According to r²SCAN+rVV10, an O vacancy near the interface of amorphous SiO2 on monolayer MoS2 (6.5 Å into the amorphous SiO2 from interface 2, at a site bonded to 2 Si) (remark: one site in one model; one charge is only metastable; includes a wider rearrangement of the stack; the same calculation in HSE06 missed its lab check) has a transition level above valence band of monolayer MoS2 (+2/0) of -0.93 eV.